Computed values

When CaGeRu₂Si (I4mm, #107) is calculated with SevenNet-l3i5 (machine-learned potential), the compression modulus is 116 GPa. We ran MACE-MPA-0 (machine-learned potential) on Al₆FeLa₂Ru (P4/mmm, #123) (1 + 1 superlattice) and found that its compression modulus is 89 GPa. We ran MACE-MPA-0 (machine-learned potential) on Ir₂MgSn₂ (Pmmn, #59) and found that its compression modulus is 126 GPa. We ran PET-OMat-S (machine-learned potential) on InScTe₂ (P3̄m1, #164) (1 + 1 superlattice) and found that its compression modulus is 32 GPa. We ran PET-OMAD-S (machine-learned potential) on CHf₃NZr₃ (P3, #143) (1 + 1 superlattice) and found that its compression modulus is 127 GPa. We ran PET-OMAD-S (machine-learned potential) on SrCaAg2AsP (P3m1) (1 + 1 superlattice) and found that its compression modulus is 59 GPa. When CoHf₂Ni (P2₁/m, #11) is calculated with MACE-MPA-0 (machine-learned potential), the compression modulus is 141 GPa. When Mo3W3Ge2 (R32) (1 + 1 superlattice) is calculated with PET-MAD-S 1.6 (machine-learned potential), the compression modulus is 221 GPa. When zinc-blende HgSe (F-43m) is calculated with DFT-LDA, the compression modulus is 58 GPa. Measurements on it find a bulk modulus of 53.8 GPa. When FeNiTa₃ (Cmmm, #65) (1 + 1 superlattice) is calculated with PET-OMat-S (machine-learned potential), the compression modulus is 183 GPa. When NiPtTa (Amm2, #38) (1 + 1 superlattice) is calculated with EAM (force field), the compression modulus is 173 GPa. We ran PET-MAD-S 1.6 (machine-learned potential) on Ir₄Sb₄ScTa₂Y (Pm, #6) (1 + 1 superlattice) and found that its compression modulus is 133 GPa.